DFT results

formula, space group, functional, density [g/cm³], energy above competing phases [meV/atom], cohesive energy [eV/atom], experiment
K2NaInAs2, Ibam, r2SCAN+rVV10, 3.53, 9, 2.61, K2NaInAs2 (orthorhombic): density = 3.461 g/cm³ (calculated from X-ray cell)